Simulation summary

amorphous Ni57W43
functional: r2SCAN meta-GGA
remark: a learned potential made the glass; some cells are partly ordered; this method failed its lab check
thermal conductivity at 100 K: 2.26 W/m-K
thermal conductivity at 150 K: 3.23 W/m-K
thermal conductivity at 200 K: 4.16 W/m-K
thermal conductivity at 250 K: 5.08 W/m-K
thermal conductivity at 400 K: 7.85 W/m-K
thermal conductivity at 500 K: 9.72 W/m-K

amorphous W52B40Hf8
functional: r2SCAN meta-GGA
remark: a learned potential made the glass; this method failed its lab check
thermal conductivity at 100 K: 1.76 W/m-K
thermal conductivity at 150 K: 2.48 W/m-K
thermal conductivity at 200 K: 3.17 W/m-K
thermal conductivity at 250 K: 3.84 W/m-K
thermal conductivity at 400 K: 5.81 W/m-K
thermal conductivity at 500 K: 7.16 W/m-K

amorphous Zr54W28Al18
functional: r2SCAN meta-GGA
remark: a learned potential made the glass; this method failed its lab check
thermal conductivity at 100 K: 1.91 W/m-K
thermal conductivity at 150 K: 2.71 W/m-K
thermal conductivity at 200 K: 3.48 W/m-K
thermal conductivity at 250 K: 4.25 W/m-K
thermal conductivity at 400 K: 6.58 W/m-K
thermal conductivity at 500 K: 8.15 W/m-K

melt-quenched amorphous Ca-La (30 at.% La, balance Ca)
functional: r2SCAN meta-GGA
remark: a learned potential made the glass; some cells are partly ordered; this method failed its lab check
thermal conductivity at 100 K: 1.71 W/m-K
thermal conductivity at 150 K: 2.47 W/m-K
thermal conductivity at 200 K: 3.22 W/m-K
thermal conductivity at 250 K: 3.97 W/m-K
thermal conductivity at 400 K: 6.24 W/m-K
thermal conductivity at 500 K: 7.76 W/m-K